tetragonal (P42/nmc) Hf0.25Zr0.75O2 with Y on 12.5% of the cation sites and compensating vacancies on 3.12% of the O sites, stress-free, one quasi-random Zr21Hf7Y4O62 cell / r²SCAN+rVV10 (remark: the tetragonal cell is distorted, and is tetragonal only on average) / Born effective charge Z* of Y (average) 3.97 e / Born effective charge Z* of Zr (average) 5.36 e / Born effective charge Z* of Hf (average) 5.26 e / Born effective charge Z* of O (average) -2.67 e
P21/c monoclinic phase of HfO2 with Y dopants on 3.12% of cation sites and Ta co-dopants on 3.12%, stress-free, one quasi-random Hf30YTaO64 cell / r²SCAN+rVV10 / Born effective charge Z* of Y (average) 3.94 e / Born effective charge Z* of Hf (average) 5.14 e / Born effective charge Z* of Ta (average) 6.16 e / Born effective charge Z* of O (average) -2.57 e
Y,Ta-codoped polar orthorhombic Hf0.5Zr0.5O2 (Pca2₁) with 3.12% Y and 3.12% Ta on the cation sites, stress-free, one quasi-random Hf15Zr15YTaO64 cell / r²SCAN+rVV10 / Born effective charge Z* of Y (average) 4.02 e / Born effective charge Z* of Hf (average) 5.25 e / Born effective charge Z* of Zr (average) 5.33 e / Born effective charge Z* of Ta (average) 6.24 e / Born effective charge Z* of O (average) -2.64 e
Y-doped monoclinic Hf0.5Zr0.5O2 (P21/c) with Y on 6.25% of cation sites and charge-compensating vacancies on 1.56% of O sites, clamped to the polar phase's (111) plane at +2% biaxial strain, in its own lowest orientation, one quasi-random Hf15Zr15Y2O63 cell / r²SCAN+rVV10 / Born effective charge Z* of Y (average) 3.93 e / Born effective charge Z* of Hf (average) 5.15 e / Born effective charge Z* of Zr (average) 5.24 e / Born effective charge Z* of O (average) -2.60 e